DFT results

Within MACE-MPA-0 (machine-learned potential), Mg2CdZnS4 [P3m1] (+2.4% biaxial strain in the (0001) plane) is found to have an energy difference ΔE with respect to the unstrained lattice of 8.048 meV per atom and a mean in-plane normal stress in the tension-positive convention of 2.252 GPa.